At the ωB97M-V/SMD//B3LYP-D4 level, the second intermediate in the aqueous cleavage of the Ge-Ge bond of Ge(GeH3)(OH)2-GeH3 (a cluster model of germanium) by water (3 further explicit waters, in pure water, associative path; at this point: with the bond broken and a new group on the center) shows an IAO-derived charge of the germanium center of 1.34 e and a charge of the departing Ge atom in the intrinsic atomic orbital basis of -0.39 e.

At the ωB97M-V/SMD//B3LYP-D4 level, the second transition state in the aqueous cleavage of the Ge-Si bond of Ge(GeH3)(SiH3)(OH)-SiH3 (a cluster model of SiGe) by HF2⁻ (3 further explicit waters, etchant at 1 mol/L, direct path with no adduct; at this point: 3 H transfers) shows an IAO-derived charge of the germanium center of 0.89 e and a charge of the departing Si atom in the intrinsic atomic orbital basis of -0.03 e.

At the ωB97M-V/SMD//B3LYP-D4 level, the second intermediate in the aqueous oxidation of the Ge-Si bond of GeH(GeH3)2-SiH3 (a cluster model of SiGe) by HO2⁻ (3 further explicit waters, etchant at 1 mol/L, multistep oxidation; at this point: with the bond broken and nothing in its place) shows an IAO-derived charge of the germanium center of -0.41 e and a charge of the departing Si atom in the intrinsic atomic orbital basis of 1.00 e.

According to ωB97M-V/SMD//B3LYP-D4, the second intermediate in the aqueous cleavage of the Ge-Ge bond of Ge(GeH3)(OH)2-GeH3 (a cluster model of germanium) by water (helped by ethylenediamine) (3 further explicit waters, etchant at 1 mol/L, associative path; at this point: with the bond broken and a new group on the center) has an IAO-derived charge of the germanium center of 1.34 e and a charge of the departing Ge atom in the intrinsic atomic orbital basis of -0.41 e.

According to ωB97M-V/SMD//B3LYP-D4, the intermediate in the aqueous oxidation of the Ge-Si bond of GeH(GeH3)(SiH3)-SiH3 (a cluster model of SiGe) by H2O2 (3 further explicit waters, etchant at 1 mol/L, multistep oxidation; at this point: with the bond broken and nothing in its place) has an IAO-derived charge of the germanium center of -0.46 e and a charge of the departing Si atom in the intrinsic atomic orbital basis of 1.02 e.

At the ωB97M-V/SMD//B3LYP-D4 level, the third transition state in the aqueous oxidation of the Ge-Si bond of Ge(SiH3)(OH)2-SiH3 (a cluster model of SiGe) by H2O2 (3 further explicit waters, etchant at 1 mol/L, multistep oxidation; at this point: Ge-O forms, O-O breaks and 2 H transfers) shows an IAO-derived charge of the germanium center of 0.45 e, a charge of the departing Si atom in the intrinsic atomic orbital basis of 1.02 e and a WBI(Ge–O, forming) of 0.14.

At the ωB97M-V/SMD//B3LYP-D4 level, the third transition state in the aqueous cleavage of the Ge-Si bond of Ge(OH)2F-SiH3 (a cluster model of SiGe) by F⁻ (3 further explicit waters, etchant at 1 mol/L, associative path; at this point: H transfer) shows an IAO-derived charge of the germanium center of 1.88 e and a charge of the departing Si atom in the intrinsic atomic orbital basis of -0.13 e.

According to ωB97M-V/SMD//B3LYP-D4, the third transition state in the aqueous cleavage of the Ge-Sn bond of Ge(OH)3-SnH3 (a cluster model of GeSn) by OH⁻ (3 further explicit waters, etchant at 1 mol/L, associative path; at this point: H transfer) has an IAO-derived charge of the germanium center of 1.73 e and a charge of the departing Sn atom in the intrinsic atomic orbital basis of 0.23 e.

According to ωB97M-V/SMD//B3LYP-D4, the intermediate for Ge-Sn bond breaking in wet etching of GeSn by aqueous OH⁻ (cluster model GeH2(OH)-SnH3) (3 further explicit waters, etchant at 1 mol/L, direct path with no adduct; at this point: with the bond broken and a new group on the center) has an IAO-derived charge of the germanium center of 1.17 e and a charge of the departing Sn atom in the intrinsic atomic orbital basis of -0.18 e.

According to ωB97M-V/SMD//B3LYP-D4, the third transition state in the aqueous cleavage of the Ge-Ge bond of GeH2(GeH3)-GeH3 (a cluster model of germanium) by HF2⁻ with NH4⁺ (3 further explicit waters, etchant at 1 mol/L, its parts already together, direct path with no adduct; at this point: H transfer) has an IAO-derived charge of the germanium center of 0.76 e and a charge of the departing Ge atom in the intrinsic atomic orbital basis of -0.22 e.

At the ωB97M-V/SMD//B3LYP-D4 level, the third transition state in the aqueous cleavage of the Ge-Ge bond of Ge(GeH3)(OH)2-GeH3 (a cluster model of germanium) by water (3 further explicit waters, in pure water, associative path; at this point: 2 H transfers) shows an IAO-derived charge of the germanium center of 1.34 e and a charge of the departing Ge atom in the intrinsic atomic orbital basis of -0.33 e.

According to ωB97M-V/SMD//B3LYP-D4, the second intermediate in the aqueous oxidation of the Ge-Sn bond of GeF3-SnH3 (a cluster model of GeSn) by peracetic acid (3 further explicit waters, etchant at 1 mol/L, multistep oxidation; at this point: with the bond broken and nothing in its place) has an IAO-derived charge of the germanium center of 1.00 e and a charge of the departing Sn atom in the intrinsic atomic orbital basis of 1.05 e.

According to ωB97M-V/SMD//B3LYP-D4, the second intermediate in the aqueous cleavage of the Ge-Ge bond of Ge(GeH3)(OH)2-GeH3 (a cluster model of germanium) by H2F3⁻ (3 further explicit waters, etchant at 1 mol/L, associative path; at this point: with the bond broken and a new group on the center) has an IAO-derived charge of the germanium center of 1.38 e, a charge of the departing Ge atom in the intrinsic atomic orbital basis of -0.38 e and a Wiberg bond order (WBO) of the new germanium–fluorine bond of 0.61.

According to ωB97M-V/SMD//B3LYP-D4, the third intermediate in the aqueous cleavage of the Ge-Sn bond of Ge(OH)3-SnH3 (a cluster model of GeSn) by HF2⁻ (3 further explicit waters, etchant at 1 mol/L, associative path; at this point: with the bond broken and a new group on the center) has an IAO-derived charge of the germanium center of 1.80 e and a charge of the departing Sn atom in the intrinsic atomic orbital basis of -0.18 e.

At the ωB97M-V/SMD//B3LYP-D4 level, the second transition state in the aqueous cleavage of the Ge-H bond of GeH(GeH3)2-H (a cluster model of germanium) by OH⁻ (4 further explicit waters, etchant at 1 mol/L, direct path with no adduct; at this point: H transfer) shows an IAO-derived charge of the germanium center of 0.56 e and a charge of the departing H atom in the intrinsic atomic orbital basis of -0.42 e.

According to ωB97M-V/SMD//B3LYP-D4, the second transition state in the aqueous oxidation of the Ge-Si bond of GeF3-SiH3 (a cluster model of SiGe) by peracetic acid (3 further explicit waters, etchant at 1 mol/L, multistep oxidation; at this point: 2 Ge-O bonds form, O-O breaks and 2 H transfers) has an IAO-derived charge of the germanium center of 1.12 e, a charge of the departing Si atom in the intrinsic atomic orbital basis of 1.03 e and a WBI(Ge–O, forming) of 0.28.

At the ωB97M-V/SMD//B3LYP-D4 level, the fourth transition state in the aqueous cleavage of the Ge-Ge bond of Ge(OH)2-Ge on an edge of a ten-atom cage cut from germanium and capped with H, as on a (100) face (a cluster model of germanium) by HF (3 further explicit waters, etchant at 1 mol/L, associative path; at this point: H transfer) shows an IAO-derived charge of the germanium center of 1.39 e and a charge of the departing Ge atom in the intrinsic atomic orbital basis of -0.25 e.

At the ωB97M-V/SMD//B3LYP-D4 level, the third intermediate in the aqueous cleavage of the Ge-Ge bond of GeF3-GeH3 (a cluster model of germanium) by F⁻ (3 further explicit waters, etchant at 1 mol/L, associative path; at this point: with the bond broken and a new group on the center) shows an IAO-derived charge of the germanium center of 1.91 e, a charge of the departing Ge atom in the intrinsic atomic orbital basis of -0.38 e and a Wiberg bond order (WBO) of the new germanium–oxygen bond of 0.73.

According to ωB97M-V/SMD//B3LYP-D4, the intermediate of the Ge(GeH3)2(OH)-SiH3 + F⁻ reaction (Ge–Si cleavage, aqueous, SiGe cluster model) (3 further explicit waters, etchant at 1 mol/L, direct path with no adduct; at this point: with the bond broken and a new group on the center) has an IAO-derived charge of the germanium center of 0.94 e, a charge of the departing Si atom in the intrinsic atomic orbital basis of -0.27 e and a Wiberg bond order (WBO) of the new germanium–fluorine bond of 0.57.

According to ωB97M-V/SMD//B3LYP-D4, the third transition state in the aqueous oxidation of the Ge-Si bond of Ge(OH)3-SiH3 (a cluster model of SiGe) by H2O2 (3 further explicit waters, etchant at 1 mol/L, multistep oxidation; at this point: Si-O forms and H transfer) has an IAO-derived charge of the germanium center of 0.86 e and a charge of the departing Si atom in the intrinsic atomic orbital basis of 0.99 e.

According to ωB97M-V/SMD//B3LYP-D4, the fourth intermediate in the aqueous cleavage of the Ge-Sn bond of GeF3-SnH3 (a cluster model of GeSn) by F⁻ (3 further explicit waters, etchant at 1 mol/L, associative path; at this point: with the bond broken and a new group on the center) has an IAO-derived charge of the germanium center of 1.88 e and a charge of the departing Sn atom in the intrinsic atomic orbital basis of -0.12 e.

At the ωB97M-V/SMD//B3LYP-D4 level, TS2 for Ge–Si cleavage in Ge(SiH3)(OH)2-SiH3 (SiGe cluster model) by F⁻ in water (6 further explicit waters, etchant at 1 mol/L, direct path with no adduct; at this point: H transfer) shows an IAO-derived charge of the germanium center of 1.34 e and a charge of the departing Si atom in the intrinsic atomic orbital basis of -0.08 e.

At the ωB97M-V/SMD//B3LYP-D4 level, the second intermediate in the aqueous cleavage of the Ge-H bond of GeH(GeH3)F-H (a cluster model of germanium) by OH⁻ (3 further explicit waters, etchant at 1 mol/L, associative path; at this point: with the bond broken and a new group on the center) shows an IAO-derived charge of the germanium center of 1.07 e, a charge of the departing H atom in the intrinsic atomic orbital basis of -0.57 e and a Wiberg bond order (WBO) of the new germanium–oxygen bond of 0.84.

According to ωB97M-V/SMD//B3LYP-D4, the first intermediate in the aqueous cleavage of the Ge-Ge bond of GeH(GeH3)2-GeH3 (a cluster model of germanium) by water (3 further explicit waters, in pure water, direct path with no adduct; at this point: with the bond broken and a new group on the center) has an IAO-derived charge of the germanium center of 0.54 e, a charge of the departing Ge atom in the intrinsic atomic orbital basis of -0.32 e and a Wiberg bond order (WBO) of the new germanium–oxygen bond of 0.67.

According to ωB97M-V/SMD//B3LYP-D4, the second transition state in the aqueous cleavage of the Ge-Ge bond of GeH(GeH3)2-GeH3 (a cluster model of germanium) by water (3 further explicit waters, in pure water, direct path with no adduct; at this point: H transfer) has an IAO-derived charge of the germanium center of 0.53 e and a charge of the departing Ge atom in the intrinsic atomic orbital basis of -0.36 e.

According to ωB97M-V/SMD//B3LYP-D4, the fourth intermediate in the aqueous oxidation of the Ge-Si bond of GeH(OH)2-SiH3 (a cluster model of SiGe) by H2O2 (3 further explicit waters, etchant at 1 mol/L, multistep oxidation; at this point: with the bond broken and nothing in its place) has an IAO-derived charge of the germanium center of 0.49 e and a charge of the departing Si atom in the intrinsic atomic orbital basis of 1.03 e.

According to ωB97M-V/SMD//B3LYP-D4, the intermediate in the aqueous cleavage of the Ge-Ge bond of GeH(GeH3)(OH)-GeH3 (a cluster model of germanium) by F⁻ (3 further explicit waters, etchant at 1 mol/L, direct path with no adduct; at this point: with the bond broken and a new group on the center) has an IAO-derived charge of the germanium center of 1.07 e, a charge of the departing Ge atom in the intrinsic atomic orbital basis of -0.38 e and a Wiberg bond order (WBO) of the new germanium–fluorine bond of 0.55.

According to ωB97M-V/SMD//B3LYP-D4, the intermediate in the aqueous cleavage of the Ge-H bond of GeH2(GeH3)-H (a cluster model of germanium) by OH⁻ (3 further explicit waters, etchant at 1 mol/L, direct path with no adduct; at this point: with the bond broken and a new group on the center) has an IAO-derived charge of the germanium center of 0.68 e, a charge of the departing H atom in the intrinsic atomic orbital basis of -0.54 e and a Wiberg bond order (WBO) of the new germanium–oxygen bond of 0.75.

At the ωB97M-V/SMD//B3LYP-D4 level, TS2 for Ge–Si cleavage in GeH(SiH3)2-SiH3 (SiGe cluster model) by F⁻ in water (3 further explicit waters, etchant at 1 mol/L, direct path with no adduct; at this point: H transfer) shows an IAO-derived charge of the germanium center of 0.50 e and a charge of the departing Si atom in the intrinsic atomic orbital basis of -0.07 e.

According to ωB97M-V/SMD//B3LYP-D4, the third transition state in the aqueous cleavage of the Ge-H bond of Ge(SiH3)2(OH)-H (a cluster model of SiGe) by OH⁻ (3 further explicit waters, etchant at 1 mol/L, associative path; at this point: H transfer) has an IAO-derived charge of the germanium center of 0.82 e and a charge of the departing H atom in the intrinsic atomic orbital basis of -0.49 e.

According to ωB97M-V/SMD//B3LYP-D4, the second intermediate in the aqueous oxidation of the Ge-Si bond of Ge(SiH3)2(OH)-SiH3 (a cluster model of SiGe) by HO2⁻ (3 further explicit waters, etchant at 1 mol/L, multistep oxidation; at this point: with the bond broken and nothing in its place) has an IAO-derived charge of the germanium center of -0.08 e and a charge of the departing Si atom in the intrinsic atomic orbital basis of 1.01 e.

At the ωB97M-V/SMD//B3LYP-D4 level, the third transition state in the aqueous cleavage of the Ge-H bond of Ge(GeH3)2(OH)-H (a cluster model of germanium) by OH⁻ (3 further explicit waters, etchant at 1 mol/L, associative path; at this point: H transfer) shows an IAO-derived charge of the germanium center of 0.89 e and a charge of the departing H atom in the intrinsic atomic orbital basis of -0.49 e.